Calculated properties

At the r2SCAN ΔSCF on r2SCAN+rVV10 geometries level, a C atom (in C6H19HfN4; bonded to 3 H and N; one of 2 alike) of the adsorbed product of the step O-Hf(NEtMe)3* + N2H4 → O-Hf(NEtMe)2(NHNH2)* + HNEtMe (earlier: Hf(NEtMe)4 binds at O-H and loses NEtMe as HNEtMe) on α-cristobalite SiO2(101) with 4.9 single silanols per nm² (coverage 0.61 per nm²) (remark: its lab check passed, but had no case like this; the product may have lower forms) shows a core-level C 1s binding energy (from the vacuum level of the adsorbate-free surface, calibrated to one measured line) of 290.88 eV.